First-principles data

SevenNet-l3i5 (machine-learned potential) predicts that HgMnSi (space group F-43m) (on the lattice of AuMnSi) has a lowest zone-center optical phonon frequency (negative if imaginary) of 188.2 cm-1.
PET-MAD-S 1.6 (machine-learned potential) predicts that Al2NP (space group R3m) (+2% uniaxial strain along [1-100], other dimensions held) has a lowest zone-center optical phonon frequency (negative if imaginary) of 166.6 cm-1.
SevenNet-0 (machine-learned potential) gives ordered Zn$_2$Sn$_{0.5}$Si$_{0.5}$O$_4$ (space group I$\bar{4}$, no. 82) a lowest zone-center optical phonon frequency (negative if imaginary) of 78.60 cm-1.
GGA-PBEsol gives wurtzite GaN (space group P63mc) a lowest zone-center optical phonon frequency (negative if imaginary) of 136.1 cm-1, a relative permittivity ε$_r$ (electronic contribution, averaged over directions) of 5.866 and a static refractive index n(0) averaged over directions of 2.422. In experiments on it, the electronic permittivity is 5.5 and the refractive index is 2.33 (hexagonal, at 1240 nm, at 1 eV).
MACE-MPA-0+D3(BJ) (machine-learned potential) gives ordered Zr$_{0.5}$Ti$_{0.5}$S$_2$ (space group P$\bar{3}$m1, no. 164) (strained +5.4% in shear between [0001] and [1$\bar{1}$00]) a lowest zone-center optical phonon frequency (negative if imaginary) of 24.16 cm-1.
PET-OMat-S (machine-learned potential) predicts that Co$_2$TaZr$_2$Si$_3$ (space group Cmc2$_1$, no. 36) has a lowest zone-center optical phonon frequency (negative if imaginary) of 74.49 cm-1.
MACE-MPA-0 (machine-learned potential) predicts that RuTa$_2$N$_3$ (space group P$\bar{6}$2m, no. 189) has a lowest zone-center optical phonon frequency (negative if imaginary) of -42.91 cm-1.
MACE-MPA-0+D3(BJ) (machine-learned potential) gives AlLaH$_6$ (space group R$\bar{3}$m, no. 166) ((0001) plane strained biaxially by -0.5%) a lowest zone-center optical phonon frequency (negative if imaginary) of -288.3 cm-1.
PET-OMAD-S (machine-learned potential) gives In2PSb (space group P3m1) a lowest zone-center optical phonon frequency (negative if imaginary) of 39.84 cm-1.
GGA-PBE gives Pb3SSe2 (space group P-3m1) a lowest zone-center optical phonon frequency (negative if imaginary) of 39.75 cm-1.
PET-OMat-S (machine-learned potential) predicts that VHfN$_2$ (space group P$\bar{6}$m2, no. 187) has a lowest zone-center optical phonon frequency (negative if imaginary) of 164.2 cm-1.
GGA-PBEsol gives KH$_2$PO$_3$Se (space group Cm, no. 8) a lowest zone-center optical phonon frequency (negative if imaginary) of 78.32 cm-1, a relative permittivity ε$_r$ (electronic contribution, averaged over directions) of 3.009 and a static refractive index n(0) averaged over directions of 1.735.
PET-OMat-S (machine-learned potential) predicts that Os$_2$ScY$_4$Mg (space group R$\bar{3}$m, no. 166) has a lowest zone-center optical phonon frequency (negative if imaginary) of -59.96 cm-1.
SevenNet-l3i5 (machine-learned potential) gives AlTi$_3$N (space group Pm$\bar{3}$m, no. 221) (uniaxially strained by +1% along [110]) a lowest zone-center optical phonon frequency (negative if imaginary) of 165.7 cm-1.
PET-MAD-S 1.6 (machine-learned potential) predicts that ordered Hg$_{0.5}$Zn$_{0.5}$S (space group P6$_3$mc, no. 186) has a lowest zone-center optical phonon frequency (negative if imaginary) of 20.77 cm-1.
PET-OMat-S (machine-learned potential) gives Ni$_2$PdRuGe$_4$ (space group Pm, no. 6) a lowest zone-center optical phonon frequency (negative if imaginary) of 84.32 cm-1.
CHGNet 0.3.0 (machine-learned potential) gives Ti$_2$MoHfO$_8$ (space group Cmmm, no. 65) a lowest zone-center optical phonon frequency (negative if imaginary) of -145.7 cm-1.
PET-OMAD-S (machine-learned potential) gives ordered GeS$_{0.2}$Se$_{0.2}$Te$_{0.6}$ (space group I4mm, no. 107) a lowest zone-center optical phonon frequency (negative if imaginary) of -121.3 cm-1.
GGA-PBE predicts that YLuO3 (space group P3m1) (-3% biaxial strain in the (0001) plane) has a lowest zone-center optical phonon frequency (negative if imaginary) of 114.1 cm-1, a relative permittivity ε$_r$ (electronic contribution, averaged over directions) of 4.464, a static refractive index n(0) averaged over directions of 2.113 and an optical anisotropy Δn (n$_e$ − n$_o$) of -0.076.
optB88-vdW gives a two-dimensional (2D) nanosheet of PtSnSe$_4$ (in-plane ε$_{xx}$ = ε$_{yy}$ = +2%) a lowest zone-center optical phonon frequency (negative if imaginary) of 76.71 cm-1.
PET-MAD-S 1.6 (machine-learned potential) gives Zn$_3$HgMg$_2$Te$_6$ (space group P3m1, no. 156) a lowest zone-center optical phonon frequency (negative if imaginary) of 19.14 cm-1.
MACE-MPA-0 (machine-learned potential) gives ordered In$_{0.25}$Ga$_{0.75}$Sb$_{0.75}$As$_{0.25}$ (space group Amm2, no. 38) a lowest zone-center optical phonon frequency (negative if imaginary) of 37.91 cm-1.
rigid-ion Morse (force field) predicts that SnGeO4 (space group Cmmm) (-3% biaxial strain in the (010) plane) has a lowest zone-center optical phonon frequency (negative if imaginary) of 172.2 cm-1.
GGA-PBE gives Au$_2$Mn (space group I4/mmm, no. 139) a lowest zone-center optical phonon frequency (negative if imaginary) of 101.9 cm-1.
MACE-MPA-0 (machine-learned potential) predicts that ZnHgCdSe$_3$ (space group Imm2, no. 44) has a lowest zone-center optical phonon frequency (negative if imaginary) of 25.58 cm-1.
GGA-PBE gives beta-PbO$_2$ (uniaxially strained by +1.6% along [110]) (remark: doubtful) a lowest zone-center optical phonon frequency (negative if imaginary) of 40.22 cm-1.
GGA-PBE gives ordered CdS$_{0.75}$Se$_{0.25}$ (space group P3m1, no. 156) (-1.5% (0001) biaxial strain, out-of-plane dimension fixed) a lowest zone-center optical phonon frequency (negative if imaginary) of 30.57 cm-1.
GGA-PBEsol gives w-BN ((0001) plane strained biaxially by -0.75%) a lowest zone-center optical phonon frequency (negative if imaginary) of 470.9 cm-1 and a relative permittivity ε$_r$ (electronic contribution, averaged over directions) of 4.568. As measured, unstrained BN (cubic, F-43m) has an electronic permittivity of 4.5 (300 K).
GGA-PBEsol predicts that Ru$_2$MnSi (space group Fm$\bar{3}$m, no. 225) (lattice parameters set to MnCo$_2$Si values) has a lowest zone-center optical phonon frequency (negative if imaginary) of 288.7 cm-1.
vdW-DF-C09 predicts that BiLi$_3$ (space group P6$_3$/mmc, no. 194) has a lowest zone-center optical phonon frequency (negative if imaginary) of 37.89 cm-1.
EAM (force field) predicts that Ni$_2$PtFe$_3$ (space group C2/m, no. 12) has a lowest zone-center optical phonon frequency (negative if imaginary) of 113.6 cm-1.
DFT-LDA gives LaF$_3$ (space group P$\bar{3}$m1, no. 164) (under an applied pressure of 12 GPa) (remark: doubtful) a lowest zone-center optical phonon frequency (negative if imaginary) of 55.17 cm-1.